Calculated properties

* Co6ZnGeC2 (P4/mmm): MACE-MPA-0 (machine-learned potential) volume per atom 10.4 Å³/atom